With PBEsol, we obtain for rutile-phase TiO2 doped substitutionally with 1 Ga in place of Ti and interstitially with 1 H per 16 formula units (lowest-energy configuration found, zero stress, space group P1) (remark: not checked against measurements; the rutile cell can't hold a distortion that may lower it) a calculated E_gap of 2.0 eV. Calculations on TiO2:Ge (rutile, 1 Ge_Ti in 8 f.u.) ((110)-oriented film, in-plane lattice parameters fixed to those of SnO2, space group P1) with HSE06 on r2SCAN+rVV10 geometries (remark: not checked against measurements; for one orientation of the dopants) yield a calculated E_gap of 3.5 eV. Calculations on tetragonal (P42/nmc) Hf0.5Zr0.5O2 with Er on 6.25% of the cation sites and compensating vacancies on 1.56% of the O sites (clamped to the polar phase's (111) plane at +2% biaxial strain, in its own lowest orientation, one quasi-random Hf15Zr15Er2O63 cell) with HSE06 on r2SCAN+rVV10 geometries (remark: not checked against measurements; the tetragonal cell is distorted, and is tetragonal only on average; 4f levels left out) yield a calculated E_gap (counting any defect levels) of 5.5 eV. With HSE06 on r2SCAN+rVV10 geometries, we obtain for an antiparallel bilayer of SnSe2 in AbC AcB stacking (under a vertical pressure of 4 GPa, sites lettered from the bottom, anions in capitals) (remark: not checked against measurements) a calculated E_gap of 1.3 eV. Calculations on polar orthorhombic (Pca21) Hf0.5Zr0.5O2 with Ca on 3.12% of the cation sites and compensating vacancies on 1.56% of the O sites ((111) film at -3% biaxial strain, one quasi-random Zr16Hf15CaO63 cell) with r2SCAN+rVV10 (remark: not checked against measurements) yield a calculated E_gap (counting any defect levels) of 4.1 eV. Calculations on the α-PbO2 phase of TiO2 with 1 Sr substituting for Ti and 2 F for O per 16-formula-unit cell (lowest-energy configuration found, zero stress, space group C2) with HSE06 on r2SCAN+rVV10 geometries (remark: not checked against measurements; the α-PbO2-type cell is partly reconstructed; the α-PbO2-type cell's phonons weren't tested) yield a calculated E_gap of 4.3 eV. Calculations on wurtzite GaN alloyed with B at 8.33% of the cation sites ((0001) film, ε_xx = ε_yy = -1%, single SQS cell (Ga44B4N48), lowest unconstrained switching pathway found, 48 f.u. switched) with HSE06 on r2SCAN+rVV10 geometries yield a calculated E_gap (at the transition state) of 3.2 eV. Calculations on polar orthorhombic (Pca21) ZrO2 with La on 3.12% of the cation sites, Ga on 3.12% of the cation sites and compensating vacancies on 1.56% of the O sites (stress-free, one quasi-random Zr30LaGaO63 cell, uniform polarization reversal with oxygen crossing the cation planes, through Pbcm) with HSE06 on r2SCAN+rVV10 geometries yield a calculated E_gap (at the transition state) of 5.0 eV. With r2SCAN+rVV10, we obtain for layered hexagonal GaN co-doped with 25 cat% Mg and 12.5 cat% Ta, held flat (fully relaxed, single Ga30Mg12Ta6N48 SQS) (remark: the same calculation in HSE06 missed its lab check) a calculated E_gap (counting any defect levels) of 1.6 eV. With HSE06 on r2SCAN+rVV10 geometries, we obtain for the polar Pca2₁ phase of ZrO2 with 3.12 cat.% Ca and compensating vacancies on 1.56% of O sites ((111) film, +1% biaxial strain, Zr31CaO63 SQS cell, homogeneous polarization switching via the tetragonal phase) a calculated E_gap (at the transition state) of 5.4 eV. With HSE06 on r2SCAN+rVV10 geometries, we obtain for wurtzite Al0.83Sc0.17N alloyed with Y at 4.17% of the cation sites (no applied stress, one quasirandom Al38Sc8Y2N48 supercell, single-domain homogeneous reversal by way of the h-BN-type structure) a calculated E_gap (at the transition state) of 3.4 eV. With LDA, we obtain for Ga-doped anatase TiO2 with 1 Ga on the Ti sublattice and 1 Li at interstitial sites per 16 f.u. (lowest-energy configuration found, zero stress, space group C2) (remark: not checked against measurements) a calculated E_gap of 2.1 eV.